- SrTiGeO5 (P21/c): r²SCAN absolute value of the nuclear quadrupole coupling constant of titanium 50.4 MHz, maximum titanium nuclear quadrupole resonance (NQR) frequency 10.7 MHz, principal component of the electric field gradient at the germanium site 1.71 ×10²¹ V/m², germanium electric field gradient (EFG) asymmetry parameter 0.62, absolute value of the nuclear quadrupole coupling constant of germanium 8.10 MHz, maximum germanium nuclear quadrupole resonance (NQR) frequency 1.31 MHz